| Formula | Symmetry | System | Theory | Remark | Result |
|---|---|---|---|---|---|
| Hf1 N1 | Fm-3m, No. 225 | unsupported Ø 0.43 nm nanowire with [110] axial orientation, made, 4 atoms per repeat, as Hf2N2 | PBEsol on rescaled r2SCAN geometries | another spin state competes | highest atom-resolved magnetic moment 0.33 μB; minimum local magnetic moment (negative if antiparallel to the largest) -0.33 μB; sum of local magnetic moments per 4-atom cell 0.00 μB |
| polar orthorhombic (Pca21) HfO2 with Sc on 6.25% of the cation sites and P on 6.25% of the cation sites | - | stress-free, one quasi-random Hf28Sc2P2O64 cell, single domain, axis 1 the long one and 3 along the polarization as counted from fluorite | PBEsol | not checked against measurements | elastic constant C11 283 GPa; elastic constant C22 333 GPa; elastic constant C33 352 GPa; elastic constant C23 124 GPa; elastic constant C13 98 GPa; elastic constant C12 111 GPa |
| Ir(cod)Cp adsorbed on Ir(211) precovered with 7.7 CO per nm² | - | 1.82 nm² cell, cod: 1,5-cyclooctadiene | optB88-vdW//rev-vdW-DF2 | the same calculation in rev-vdW-DF2 missed its lab check on clean surfaces; it binds differently on the clean surface | adsorption energy penalty vs. the clean surface (positive = weaker binding) 2.15 eV |
| Re-for-Ta substitution in amorphous Ta50Si20N30 | - | mean over sites | r2SCAN | not checked against measurements; a learned potential made the glass; sites were chosen for an easy hop of the host's atom | migration barrier into a neighboring Ta vacancy 1.93 eV |